| crystal | symmetry | system | functional | remark | result |
|---|---|---|---|---|---|
| zinc-blende GaP | F-43m | Cd on Ga's site next to Si on Ga's site, charge 0, Cs symmetry, local vibrational mode: the 2nd highest of 3 | r²SCAN | - | harm. freq. 458 cm⁻¹; harmonic mode frequency ω (64-site supercell, Brillouin zone sampled at one point) 459 cm⁻¹; wavenumber ν̃ in the harmonic approximation (Si-30 replacing Si-28 on the defect's Si site) 449 cm⁻¹ |
| bulk solid phase of SrF2 | Fm-3m | etch reaction SrF2(s) + 2 Hdmae(g) → Sr(dmae)2(g) + 2 HF(g) (dmae = 2-dimethylaminoethoxide) | ωB97M-V//r2SCAN+rVV10 | only r2SCAN+rVV10 has a lab check's verdict | overall reaction energy per removed atom 5.25 eV |
| diamond cubic Si | Fd-3m | In on Si's site next to Pt on Si's site, net spin 1 μB at charge 0 and 0 μB at charge -1 | DD-r2SCAN | such barriers missed their lab check, and real ones can be far lower | Marcus electron-capture barrier, q = 0 0.12 eV |
| amorphous In-Ga-Zn oxide (In:Ga:Zn = 5:1:6) | - | O atom (bonded to 1 In and 3 Zn; 2.73 Å from the defect) at an O vacancy holding two H (charge 0; as two H on metals; the missing O was bonded to 4 Zn; nearest metals Zn at 1.9 Å, Zn at 1.9 Å, Zn at 1.9 Å, Zn at 2.2 Å and Ga at 3.5 Å) | HSE06 on r2SCAN geometries | such values missed their lab check; a learned potential made the glass; the sign means little, as η is near 1 | C_Q(¹⁷O) -2.60 MHz |
| S_N at an interfacial N dangling bond with Si2Ga back-bonds in Si3N4 on the polar faces of GaN | - | 1.4 Å into the amorphous Si3N4 from interface 1, the Ga face, (0001), of GaN against Si3N4 | HSE06 | one site in one model | net spin moment of the cell at charge 0 0.00 μB; shortest bond distance from the S atom, to a neighbouring Si, charge state 0 2.206 Å; IAO atomic charge of S for the defect in charge state 0 -0.24 e |
| Pca2₁ HfO2 with Y on 3.12% and P on 3.12% of the cation sites | - | stress-free, one quasi-random Hf30YPO64 cell, lowest unconstrained path found for polarization reversal in 32 formula units | HSE06 on r2SCAN+rVV10 geometries | - | calculated band-gap energy (at the transition state) 5.54 eV |
| Pca21-phase Hf0.5Zr0.5O2 doped with 12.5% La and 6.25% Ti (cation-site basis) and containing 3.12% compensating O vacancies (O-site basis) | - | stress-free, one quasi-random Hf13Zr13La4Ti2O62 cell, single domain, axis 1 the long one and 3 along the polarization as counted from fluorite | HSE06 | not checked against measurements | e31 -0.66 C/m2; e32 -0.61 C/m2; e15 0.07 C/m2; e24 0.68 C/m2 |
| reaction of HCl with Zr(OH)F2–OZr(OH)3 (model compound for ZrO2) that cleaves the Zr–O linkage in aqueous solution | - | 3 further explicit waters, etchant at 1 mol/L, its parts already together, a path on which the metal first binds the new group | LC-ωPBE-D3(BJ)/SMD//B3LYP-D4 | this method missed its lab check; the metal has fewer neighbors than in many solids, so may react far more easily than its film; the metal may hold too few waters; ωB97M-V's barriers on metals are below measured ones; forms with a further bridge, which can be much lower, were left out | overall free-energy barrier ΔG‡ (25 °C, largest climb from the reactants or any earlier minimum) 54.0 kJ/mol; log10(k_Eyring/s⁻¹) per bond at 25 °C with 1 mol/L pre-associated etchant 3.3 |
| epi-Si0.5Ge0.5 on (001) Si with no strain relaxation | - | Si atom (bonded to 3 Si at 2.33 to 2.34 Å and 1 Ge at 2.38 Å; 2.6 Å from the defect's centre; 0.7 Å into the Si from the interface) at interstitial H (charge -1; 0.5 Å into the Si from the interface) in a stack | r2SCAN ΔSCF on HSE06 geometries | atoms' shifts narrowly missed their lab check; one small model of the interface; the frozen core made Si's shifts 12% too large in test molecules; includes this model's interface dipole | Si 2p XPS chemical shift relative to the average binding energy inside defect-free Si0.5Ge0.5 -0.48 eV |
| gallium(III) nitride | - | Cd substitutional on Ga adjacent to a Zn substitutional on Ga, in its lowest form at each charge | HSE06 | not checked against measurements | Ω_rel at q = 0 10.1 Å^3; formation energy sensitivity to equibiaxial tensile strain in the (001) plane for the defect with charge 0, ∂E_form/∂ε -122 meV/%; dE_f/dε for uniaxial stress ∥ [100] (ε > 0 in tension, q = 0, min. over orientations) -56 meV/%; highest slope of formation energy vs. tensile strain among defect orientations, uniaxial stress along [100], charge 0 -26 meV/% |
| 2H polytype of MoS2 (P63/mmc) with iodine replacing 6.25% of the sulfur (2.3×10²¹ dopant atoms per cm³) | - | bulk layered crystal, periodic array of neutral dopants, at the undoped r2SCAN+rVV10 lattice, no spin-orbit coupling | LAK on r2SCAN+rVV10 geometries | not checked against measurements | Fermi energy measured from the bottom of the conduction band in the dopant-free host with as many added electrons and a uniform neutralizing background 0.183 eV |
| As dangling bond (backed by two Ga and one In) with S in place of the As near the interface of Al2O3 on In0.5Ga0.5As(110) | - | 0.6 Å into the In0.5Ga0.5As from interface 1, the upper (110) face of In0.5Ga0.5As against Al2O3 | HSE06 | one site in one model | net spin moment of the cell at charge +1 1 μB; shortest bond distance from the S atom, to a neighbouring Ga, charge state +1 2.306 Å; IAO atomic charge of S for the defect in charge state +1 -0.36 e; highest Hirshfeld atomic spin density, on As, q = +1 0.68 μB |
| amorphous Ga-Zn-O with Ga:Zn = 5:1 | - | O atom (bonded to 3 Ga; 3.00 Å from the defect) at an O vacancy with one H 3.9 Å away (charge +1; as H on metal; the missing O was bonded to 3 Ga; the metals nearest to the vacant site are Ga at 1.8 Å, Ga at 2.1 Å, Ga at 2.4 Å, Ga at 2.9 Å and Ga at 3.2 Å) | LAK on r2SCAN geometries | such values missed their lab check; a learned potential made the glass | C_Q(¹⁷O) 5.55 MHz |
| cobalt disilicide | Fm-3m | random substitution of silicon by aluminum, 12.1 per 100 lattice sites, or 18% of the Si sites, atoms at rest, averaged over directions | r2SCAN + Kubo-Greenwood on PBEsol geometries | - | ρ_res 14.5 μΩ cm; specific residual resistivity of the defects ρ0/c 1.2 μΩ cm per % of sites |
| Ga dangling bond back-bonded to three N atoms near the interface of SiO2 on the polar faces of Al0.25Ga0.75N | - | 0.6 Å into the Al0.25Ga0.75N from interface 1, the metal face, (0001), of Al0.25Ga0.75N against SiO2, total charge 0, reaction: among the atoms of Ga• + HCl, a step that breaks Ga-Cl, Ga-H, Ga-O and Cl-H and forms Al-Cl and O-H | LC-ωPBE | one path at one site in one model; not checked against measurements | EIS − E(DB⁰) − E(HCl, gas) -0.25 eV; formation energy of the final state from the neutral dangling bond and gas-phase HCl -1.15 eV |
| the first transition state in the aqueous cleavage of the Ge-O bond of GeH2(GeH3)-OH (a cluster model of germanium) by water | - | 3 further explicit waters, in pure water, associative path; at this point: Ge-O forms and 2 H transfers | B3LYP-D4/C-PCM | - | Ge(central)–O(leaving) bond length 2.095 Å; imaginary frequency (absolute value) 426 cm⁻¹; Ge···O distance for the bond being formed 2.242 Å; angle between the forming bond and the leaving-group bond 169 degrees |
| InN(0001) with H background coverage around the reaction site | - | reaction H2O(g) + CH3* → OH* + CH4(g) (exchange with a surface group; the molecule's H atom bonds to the surface group's C atom, and the rest of the molecule stays on the surface) at a surface In atom, H on three top atoms in four, a neighbouring In bears H, 1.30 nm² cell | rev-vdW-DF2//r2SCAN+rVV10 | not checked against measurements | activation energy from the adsorbed state 0.72 eV; ΔETS with reactants at infinite separation as reference -0.20 eV; Ea,rev (from adsorbed products) 0.57 eV |
| H interstitial defect near the Al2O3–Al0.25Ga0.75N(0001) interface | - | 5.1 Å into the amorphous Al2O3 from interface 1, the Ga face, (0001), of Al0.25Ga0.75N against Al2O3, bonded to 1 O at charge +1, bonded to 2 Al at charge -1 | HSE06 | one site in one model; one charge is only metastable; the H stays a proton, with its electrons on the stack's own atoms; this method missed its lab check | thermodynamic charge transition level ε(+1/0) referenced to the Al0.25Ga0.75N valence band maximum 4.95 eV; trap level (+1/0) below EC of Al0.25Ga0.75N -1.23 eV; trap energy ET − EV for the +1/0 transition, with respect to the a-Al2O3 valence band 5.57 eV; (+1/0) charge transition level below the CBM of amorphous Al2O3 -0.14 eV |
| complex of hydrogen with silicon-site nitrogen close to where HfO2 meets (001)-oriented Si | - | 8.2 Å into the Si from interface 2, the lower (001) face of Si against HfO2 | HISS | one site in one model; one charge is only metastable; the same calculation in HSE06 missed its lab check | (+2/+1) charge transition level above the Si VBM -0.26 eV |
| tungsten mononitride | Pm-3m | Fe in an interstitial position | r²SCAN | - | QTAIM atomic charge q(Fe) 1.10 e; μ(Fe) 0 μB; relaxation volume 5.7 Å^3; d_min(Fe-N) 2.02 Å |
| amorphous In-Zn-O with In:Zn = 2:1 | - | O atom (neighbours Zn at 1.93 Å (which has 4 O), Zn at 2.07 Å (3 O), In at 2.16 Å (6 O), In at 2.41 Å (6 O); 3.54 Å from the defect) at an O vacancy (charge 0; the missing O was bonded to 1 In and 2 Zn; nearest metals Zn at 1.7 Å, In at 1.8 Å, Zn at 2.4 Å, In at 3.5 Å and In at 3.5 Å), 1 eV broadening, energy scale calibrated to ZnO's measured peak | LAK with a full core hole on r2SCAN geometries | such values missed their lab check; a learned potential made the glass; includes a lasting rearrangement of the glass | leading-edge position of the O K-edge XAS at σ_abs = 0.25 Mb 531.41 eV; spectral centroid Ec of the oxygen K-edge absorption in the range 528 to 548 eV 538.38 eV; O K-edge XAS peak position (1st of 5 peaks) 533.2 eV; energy position of oxygen K-edge XANES peak 2 of 5 538.0 eV; O K-edge absorption peak energy (3rd of 5 peaks) 539.6 eV; location of the 4th of 5 maxima in the O K-edge absorption cross-section 541.7 eV |
| α-cristobalite SiO2(101) at a hydroxyl coverage of 4.9 nm⁻² (one OH per silanol Si) | - | reaction Ge-O-H* + ZnEt2 → Ge-O-ZnEt* + C2H6 (next cycle's ligand exchange; following O-H* + GeCl4 → O-GeCl3* + HCl and then O-GeCl3* + H2O → O-GeCl2(OH)* + HCl and then O-GeCl2(OH)* + H2O → O-GeCl(OH)2* + HCl and then O-GeCl(OH)2* + H2O → O-Ge(OH)3* + HCl; the grafted Ge is bonded to one O of the surface), 1.63 nm² cell | HSE06-D3(BJ)//r2SCAN+rVV10 | not checked against measurements; other bonds change too | E(separated products) − E(separated reactants) -1.48 eV; ΔE (separated reactants → adsorbed products, before desorption) -1.80 eV; E_des of the gas-phase product 0.32 eV |
| wurtzite AlN | P63mc | Ge on Al's site next to Ti on Al's site, charge -1, spin 1/2, about Cs symmetry, nucleus: N with 3 Al at 1.80 to 2.00 Å and 1 Ti at 1.88 Å, 1.88 Å from the atom with the most spin | HSE06 | - | net p-electron spin within the atom's projector augmented-wave sphere -0.016 electrons |
| an adatom of Cl on the Se face on free-standing monolayer WSSe (Janus 2H) | - | - | dielectric-dependent range-separated hybrid r2SCAN | such values missed their lab check | (0/1-) CTL above the VBM 1.06 eV; (0/1-) CTL below the CBM 1.71 eV; vacuum-aligned ε(0/-1) -5.06 eV |
| a shorted capacitor of tetragonal (P4mm) PbZr0.5Ti0.5O3 (001) between Ru(0001) electrodes | - | 11 cation planes thick, ending in (Zr,Ti)O2, ordered alloy, hcp Ru strained to fit the film, abrupt single-domain model | r2SCAN+rVV10 | not checked against measurements | out-of-plane polarization at the film center normalized to the bulk value 97 % |
| 2H-WSe2 | P63/mmc | Cl on Se's site next to Mo on W's site, 2H polytype, at the measured lattice, charge +1, atom: Mo with 1 Cl at 2.47 Å and 5 Se at 2.52 to 2.53 Å, part of the defect | r2SCAN ΔSCF | such values missed their lab check, which had only other elements | Mo 3d core-level binding energy shift relative to substitutional Mo on the W site in charge state 0 0.61 eV; initial-state Mo 3d binding-energy shift with respect to the Mo_W defect with charge 0 0.64 eV; final-state contribution to the Mo 3d core-level shift relative to Mo on the W site in charge state 0 -0.03 eV |
| hexagonal La2O3 | P-3m1 | interstitial O, net spin 0 μB at charge 0 and 1 μB at charge -1, in a metastable form at charge -1 | HSE06 | one charge is never the lowest (negative U); the host itself traps this carrier about as well | (0/1-) CTL above the VBM 4.96 eV; (0/1-) CTL below the CBM 0.28 eV |
| solid Zn(C12H28NP2Te2)2 (C12H28NP2Te2 has SMILES CC(C)P(=[Te])(N=P([Te-])(C(C)C)C(C)C)C(C)C) | - | molecular crystal, space group P21/c, 4 formula units per primitive cell | rev-vdW-DF2 | - | average Zn-Te bond distance 2.665 Å; min. intermol. H-H dist. 2.16 Å; minimum intermolecular C–H distance 2.77 Å; minimum intermolecular Te–H distance 3.04 Å |
| ligand-exchange pathway from Ta(CH3)3Cl2 + SiCl(CH3)3 to Ta(CH3)2Cl3 + Si(CH3)4 in the gas phase | - | - | ωB97X-D3(BJ) | - | reaction entropy ΔSr (298 K, 1 bar) -13.8 J/(mol K); ZPE contribution to the enthalpy of reaction 4.1 kJ/mol |
| monoclinic hafnia | - | Ca substitutional on Hf adjacent to H in an interstitial position, net spin 0 μB at charge +1 and 1 μB at charge 0, in a metastable form at charge 0 | HISS | one charge is never the lowest (negative U); the host also self-traps holes; such values missed their lab check | vertical excitation energy from the VBM to the defect level, initial charge state +1 6.42 eV |
| tetragonal BTO | - | Pt substitutional on Ba, with the pure elements as reservoirs | rev-vdW-DF2 with HSE06 band edges | the perfect host is probably unstable at 0 K; not checked against measurements | energy of defect formation with the Fermi level at the gap centre 7.86 eV; ground-state defect charge for EF − EV = Eg/2 0.00 e |
| amorphous In-Zn-O with In:Zn = 1:3 | - | Zn atom (bonded to 4 O; 2.16 Å from the defect) at an O vacancy holding one H (charge +1; as H on metal; the missing O was bonded to 1 In and 3 Zn; nearest metals In at 1.8 Å, Zn at 2.1 Å, Zn at 2.2 Å, Zn at 2.2 Å and In at 3.3 Å) | HSE06 on r2SCAN geometries | such values missed their lab check; a learned potential made the glass | C_Q(⁶⁷Zn) 14.0 MHz |